At the DFT (r2SCAN) level, CaNiBN (No. 129) shows a magnetic moment of 0.00 μB/atom. According to DFT (r2SCAN), YV6S8 (No. 10) has a magnetic moment of 0.00 μB/atom.